{"compound": "PtNi2Ag3O6", "space_group": "No. 12", "system": "neutral antisite Ni on the Ag sublattice (NiAg) (site 1 of 2), 36-atom cell, from the pure elements", "method": "r2SCAN", "remark": "doubtful", "E_form [eV]": -0.2}
{"compound": "VF3(001) surface", "space_group": "No. 62", "system": "7.8 Å film", "method": "HSE06", "remark": "doubtful: the result may owe much to the strain of another method's geometry", "CBM depth below vacuum [eV]": 7.4}
{"compound": "LiYS2(110) surface", "space_group": "No. 141", "system": "9.5 Å film", "method": "r²SCAN+rVV10", "γ_surf [J/m^2]": 1.1}
{"compound": "LaZnGa3", "space_group": "No. 2", "method": "r2SCAN", "a [Å]": 5.707, "unit-cell edge length b [Å]": 5.754, "c lattice constant [Å]": 6.042}
{"compound": "Ni5Al3", "space_group": "Cmmm", "system": "Mn substituting for Ni (next to 4 Al and 8 Ni), 1 in 20", "method": "r2SCAN", "energy of substitution [eV]": 0.2}
{"compound": "MoVS3Se", "space_group": "No. 25", "method": "HSE03", "near-Fermi-level density of states (DOS, window half-width ≈ 0.4 eV) [states/eV per atom]": 0.391}
{"compound": "YZrAs(100) surface", "space_group": "No. 129", "system": "8.1 Å film", "method": "r2SCAN", "average nearest-neighbor distance [Å]": 2.882, "height difference between the highest and lowest nuclei in the film [Å]": 6.387, "shortest interatomic distance d_min [Å]": 2.834}
{"compound": "ScMnPt2", "space_group": "No. 123", "system": "neutral antisite Mn on the Sc sublattice (MnSc), 32-atom cell", "method": "r2SCAN", "average outward displacement of the defect's nearest neighbors [Å]": -0.021, "largest atomic shift in the host crystal [Å]": 0.037}
{"compound": "LaPdGa5", "space_group": "No. 123", "system": "neutral interstitial C (C_i), 28-atom cell, from the pure elements", "method": "PET-OMAD-S (machine-learned potential)", "E_form [eV]": 1.3}
{"compound": "Ba2SrLa4O9", "space_group": "No. 146", "method": "WC", "calculated energy band gap [eV]": 3.1}
{"compound": "PdCu8", "space_group": "No. 139", "method": "PBEsol", "volume per atom [Å³ per atom]": 12}
{"compound": "Sn3PtS8", "space_group": "R-3m", "system": "neutral Pt-on-S antisite (next to 3 Sn), 24-atom cell, from the pure elements", "method": "rev-vdW-DF2", "E_form [eV]": 1.5}
{"compound": "rhombohedral Ni3C", "system": "Cl substituting for C (ClC), 25% Cl", "method": "PBEsol+U", "near-Fermi-level density of states (DOS, window half-width ≈ 0.4 eV) [states/eV per atom]": 0.437}
{"compound": "Ba2Pt3Ga", "space_group": "No. 25", "system": "neutral Ba self-interstitial (Ba_i), 24-atom cell, from the pure elements", "method": "HSE06", "remark": "doubtful: it includes the strain energy of another functional's geometry", "E_form [eV]": 1.8}
{"compound": "MgZn2Se2Te(100) surface", "space_group": "No. 44", "system": "4.1 Å film", "method": "HSE06", "calculated energy band gap [eV]": 3.6}
{"compound": "Tl3SeF(010) surface", "space_group": "No. 11", "system": "8.4 Å film", "method": "MS0", "CBM depth below vacuum [eV]": 2.6}